| compound | space group | system | method | remark | result |
|---|---|---|---|---|---|
| rhombohedral Co3FeS8 | #148 | biaxially strained by -1% in the (0001) plane | LDA | - | density of states within about 0.4 eV of the Fermi level 0.573 states/eV per atom; spin polarisation near the Fermi level 27.28 %; largest spin moment on one atom 0.652 μB |
| monoclinic HfGeSiN4 | #8 | - | PET-OMAD-S (machine-learned potential) | without LO-TO splitting | highest zone-center phonon frequency 932 cm⁻¹ |
| hexagonal Co3Ti3Ge2Si | #189 | biaxially strained by +1% in the (0001) plane | PW91 | - | spin polarisation near the Fermi level 12.43 %; largest spin moment on one atom 0.309 μB |
| hexagonal V3Cu2S6Te | #189 | - | vdW-DF-cx | - | formation energy -0.9 eV per atom |